Computed values

Crystal, Space group, Method, Hole mass (harmonic mean over directions) [m_e]
AuSbTe, "C2/c, monoclinic", optB88-vdW, 0.217